{"compound": "single gas-phase pair of neutral Se and Kr atoms", "system": "lowest-energy state found, with respect to the isolated atoms", "method": "scalar-relativistic r²SCAN", "remark": "not checked against measurements", "interatomic potential at 0.3 Å [eV]": 7898.3, "interatomic potential at 0.35 Å [eV]": 5320.2, "interatomic potential at 0.4 Å [eV]": 3713.9, "interatomic potential at 0.45 Å [eV]": 2647.2, "interatomic potential at 0.5 Å [eV]": 1950.4, "interatomic potential at 0.6 Å [eV]": 1099.6}
{"compound": "single gas-phase pair of neutral Mo and Cd atoms", "system": "lowest-energy state found, with respect to the isolated atoms", "method": "scalar-relativistic r²SCAN", "remark": "not checked against measurements", "interatomic potential at 2.4 Å [eV]": 0.404, "interatomic potential at 2.6 Å [eV]": -0.147, "interatomic potential at 2.8 Å [eV]": -0.347}
{"compound": "single gas-phase pair of neutral Tc and Sb atoms", "system": "lowest-energy state found, with respect to the isolated atoms", "method": "scalar-relativistic ωB97M-V", "remark": "not checked against measurements", "interatomic potential at 0.35 Å [eV]": 8531.5, "interatomic potential at 0.4 Å [eV]": 5862.0, "interatomic potential at 0.45 Å [eV]": 4214.7, "interatomic potential at 0.5 Å [eV]": 3132.2, "interatomic potential at 0.6 Å [eV]": 1797.8, "interatomic potential at 0.7 Å [eV]": 1034.0}
{"compound": "single gas-phase pair of neutral Cu and Hg atoms", "system": "lowest-energy state found, with respect to the isolated atoms", "method": "scalar-relativistic PBE0", "remark": "not checked against measurements", "interatomic potential at 2.4 Å [eV]": -0.300}
{"compound": "an isolated pair of neutral He and Br atoms", "system": "lowest electronic state found, relative to the separate atoms", "method": "scalar-relativistic CCSD(T)", "remark": "not checked against measurements", "interatomic potential at 0.07 Å [eV]": 8451.7, "interatomic potential at 0.1 Å [eV]": 4951.8, "interatomic potential at 0.125 Å [eV]": 3448.1, "interatomic potential at 0.15 Å [eV]": 2504.6, "interatomic potential at 0.2 Å [eV]": 1431.7, "interatomic potential at 0.25 Å [eV]": 890.2}
{"compound": "single gas-phase pair of neutral Rh and Ba atoms", "system": "lowest-energy state found, with respect to the isolated atoms", "method": "scalar-relativistic ωB97M-V", "remark": "not checked against measurements", "interatomic potential at 0.8 Å [eV]": 680.7, "interatomic potential at 0.9 Å [eV]": 429.8, "interatomic potential at 1 Å [eV]": 267.6, "interatomic potential at 1.1 Å [eV]": 165.3, "interatomic potential at 1.2 Å [eV]": 101.6, "interatomic potential at 1.3 Å [eV]": 62.04}
{"compound": "single gas-phase pair of neutral B and Y atoms", "system": "lowest-energy state found, with respect to the isolated atoms", "method": "scalar-relativistic PBE0", "remark": "not checked against measurements", "interatomic potential at 0.9 Å [eV]": 61.67, "interatomic potential at 1 Å [eV]": 37.31, "interatomic potential at 1.1 Å [eV]": 22.51, "interatomic potential at 1.2 Å [eV]": 13.63, "interatomic potential at 1.3 Å [eV]": 8.241, "interatomic potential at 1.4 Å [eV]": 4.803}
{"compound": "an isolated pair of neutral V and Xe atoms", "system": "lowest electronic state found, relative to the separate atoms", "method": "scalar-relativistic r²SCAN", "remark": "not checked against measurements; r2SCAN's free V atom has a configuration that isn't the lowest in CCSD(T)", "interatomic potential at 1 Å [eV]": 181.9, "interatomic potential at 1.1 Å [eV]": 120.9, "interatomic potential at 1.2 Å [eV]": 81.85, "interatomic potential at 1.3 Å [eV]": 55.85, "interatomic potential at 1.4 Å [eV]": 38.64, "interatomic potential at 1.5 Å [eV]": 26.77}
{"compound": "single gas-phase pair of neutral Ti and Rh atoms", "system": "lowest-energy state found, with respect to the isolated atoms", "method": "scalar-relativistic ωB97M-V", "remark": "not checked against measurements", "interatomic potential at 1.2 Å [eV]": 34.43, "interatomic potential at 1.3 Å [eV]": 18.56, "interatomic potential at 1.4 Å [eV]": 8.903, "interatomic potential at 1.5 Å [eV]": 3.078, "interatomic potential at 1.6 Å [eV]": -0.310, "interatomic potential at 1.8 Å [eV]": -3.044}
{"compound": "single gas-phase pair of neutral C and Ar atoms", "system": "lowest-energy state found, with respect to the isolated atoms", "method": "scalar-relativistic Hartree-Fock", "remark": "not checked against measurements", "interatomic potential at 0.1 Å [eV]": 8162.1, "interatomic potential at 0.125 Å [eV]": 5749.4, "interatomic potential at 0.15 Å [eV]": 4266.9, "interatomic potential at 0.2 Å [eV]": 2582.3, "interatomic potential at 0.25 Å [eV]": 1663.6, "interatomic potential at 0.3 Å [eV]": 1112.8}
{"compound": "single gas-phase pair of neutral S and Pb atoms", "system": "lowest-energy state found, with respect to the isolated atoms", "method": "scalar-relativistic PBE0", "remark": "not checked against measurements", "interatomic potential at 0.7 Å [eV]": 644.1, "interatomic potential at 0.8 Å [eV]": 390.6, "interatomic potential at 0.9 Å [eV]": 242.2}
{"compound": "single gas-phase pair of neutral B and Ar atoms", "system": "lowest-energy state found, with respect to the isolated atoms", "method": "scalar-relativistic LDA", "remark": "not checked against measurements", "interatomic potential at 0.3 Å [eV]": 959.7, "interatomic potential at 0.35 Å [eV]": 667.1, "interatomic potential at 0.4 Å [eV]": 478.3, "interatomic potential at 0.45 Å [eV]": 353.9, "interatomic potential at 0.5 Å [eV]": 270.3, "interatomic potential at 0.6 Å [eV]": 170.2}
{"compound": "single gas-phase pair of neutral Ca and Cd atoms", "system": "lowest-energy state found, with respect to the isolated atoms", "method": "scalar-relativistic CCSD(T)", "remark": "not checked against measurements", "interatomic potential at 2.2 Å [eV]": 3.333, "interatomic potential at 2.4 Å [eV]": 1.920, "interatomic potential at 2.6 Å [eV]": 1.071, "interatomic potential at 2.8 Å [eV]": 0.568, "interatomic potential at 3 Å [eV]": 0.278, "interatomic potential at 3.25 Å [eV]": 0.090}
{"compound": "an isolated pair of neutral Fe and Sr atoms", "system": "lowest electronic state found, relative to the separate atoms", "method": "scalar-relativistic ωB97M-V", "remark": "not checked against measurements", "interatomic potential at 0.6 Å [eV]": 907.3, "interatomic potential at 0.7 Å [eV]": 530.3, "interatomic potential at 0.8 Å [eV]": 302.0, "interatomic potential at 0.9 Å [eV]": 175.6, "interatomic potential at 1 Å [eV]": 105.6, "interatomic potential at 1.1 Å [eV]": 65.17}
{"compound": "single gas-phase pair of neutral Sb and Hg atoms", "system": "lowest-energy state found, with respect to the isolated atoms", "method": "scalar-relativistic LDA", "remark": "not checked against measurements", "interatomic potential at 0.4 Å [eV]": 8772.0, "interatomic potential at 0.45 Å [eV]": 6130.9, "interatomic potential at 0.5 Å [eV]": 4439.6, "interatomic potential at 0.6 Å [eV]": 2493.8, "interatomic potential at 0.7 Å [eV]": 1443.2, "interatomic potential at 0.8 Å [eV]": 862.5}
{"compound": "single gas-phase pair of neutral Na and Br atoms", "system": "lowest-energy state found, with respect to the isolated atoms", "method": "scalar-relativistic r²SCAN", "remark": "not checked against measurements", "interatomic potential at 0.5 Å [eV]": 794.4, "interatomic potential at 0.6 Å [eV]": 465.9, "interatomic potential at 0.7 Å [eV]": 273.4, "interatomic potential at 0.8 Å [eV]": 162.9, "interatomic potential at 0.9 Å [eV]": 100.8, "interatomic potential at 1 Å [eV]": 65.15}
{"compound": "an isolated pair of neutral He and As atoms", "system": "lowest electronic state found, relative to the separate atoms", "method": "scalar-relativistic Hartree-Fock", "remark": "not checked against measurements", "interatomic potential at 2.2 Å [eV]": 0.680, "interatomic potential at 2.4 Å [eV]": 0.384, "interatomic potential at 2.6 Å [eV]": 0.215, "interatomic potential at 2.8 Å [eV]": 0.119, "interatomic potential at 3 Å [eV]": 0.066}
{"compound": "single gas-phase pair of neutral Al and Co atoms", "system": "lowest-energy state found, with respect to the isolated atoms", "method": "scalar-relativistic ωB97M-V", "remark": "not checked against measurements", "interatomic potential at 0.15 Å [eV]": 11782.7, "interatomic potential at 0.2 Å [eV]": 6743.1, "interatomic potential at 0.25 Å [eV]": 4306.8, "interatomic potential at 0.3 Å [eV]": 2827.1, "interatomic potential at 0.35 Å [eV]": 1902.7, "interatomic potential at 0.4 Å [eV]": 1324.7}
{"compound": "an isolated pair of neutral Rb and Nb atoms", "system": "lowest electronic state found, relative to the separate atoms", "method": "scalar-relativistic PBE0", "remark": "not checked against measurements", "interatomic potential at 1.3 Å [eV]": 59.63, "interatomic potential at 1.4 Å [eV]": 40.05, "interatomic potential at 1.5 Å [eV]": 26.96, "interatomic potential at 1.6 Å [eV]": 18.10, "interatomic potential at 1.8 Å [eV]": 8.031, "interatomic potential at 2 Å [eV]": 3.522}
{"compound": "single gas-phase pair of neutral Xe and Pb atoms", "system": "lowest-energy state found, with respect to the isolated atoms", "method": "scalar-relativistic LDA", "remark": "not checked against measurements; lacks spin-orbit coupling, which matters here", "interatomic potential at 3.25 Å [eV]": -0.325}
{"compound": "single gas-phase pair of neutral C and F atoms", "system": "lowest-energy state found, with respect to the isolated atoms", "method": "scalar-relativistic r²SCAN", "remark": "not checked against measurements", "interatomic potential at 0.05 Å [eV]": 11171.2, "interatomic potential at 0.07 Å [eV]": 7152.6, "interatomic potential at 0.1 Å [eV]": 4286.9, "interatomic potential at 0.125 Å [eV]": 3017.6, "interatomic potential at 0.15 Å [eV]": 2214.2, "interatomic potential at 0.2 Å [eV]": 1302.2}
{"compound": "an isolated pair of neutral Li and Xe atoms", "system": "lowest electronic state found, relative to the separate atoms", "method": "scalar-relativistic r²SCAN", "remark": "not checked against measurements", "interatomic potential at 0.35 Å [eV]": 950.7, "interatomic potential at 0.4 Å [eV]": 689.9, "interatomic potential at 0.45 Å [eV]": 517.6, "interatomic potential at 0.5 Å [eV]": 396.7, "interatomic potential at 0.6 Å [eV]": 240.7, "interatomic potential at 0.7 Å [eV]": 150.4}
{"compound": "an isolated pair of neutral H and Os atoms", "system": "lowest electronic state found, relative to the separate atoms", "method": "scalar-relativistic LDA", "remark": "not checked against measurements", "interatomic potential at 0.07 Å [eV]": 8261.0, "interatomic potential at 0.1 Å [eV]": 4703.6, "interatomic potential at 0.125 Å [eV]": 3218.9, "interatomic potential at 0.15 Å [eV]": 2303.4, "interatomic potential at 0.2 Å [eV]": 1279.6, "interatomic potential at 0.25 Å [eV]": 777.3}
{"compound": "single gas-phase pair of neutral N and Cr atoms", "system": "lowest-energy state found, with respect to the isolated atoms", "method": "scalar-relativistic Hartree-Fock", "remark": "not checked against measurements", "interatomic potential at 1.4 Å [eV]": 2.904}